Computed values

Formula, Case, Method, Remark, Bader charge of the reacting O atom at the transition state [e], Bader charge of the reacting Ru atom at the transition state [e]
"methylated amorphous SiO2 (a model of SiOCH), with 2.8 Si-CH3 and 1.4 OH per nm², carrying the product of O-H* + RuCp2 → O-Ru(C5H5)* + CpH", "reaction Ru(C5H5)* + H2 → RuH(C5H5)* + H* (with that H on an atom that held the fragment), 1.45 nm² cell", r²SCAN+rVV10, one patch of a glass that a learned potential made; the slab may have a lower form, -1.46, 0.70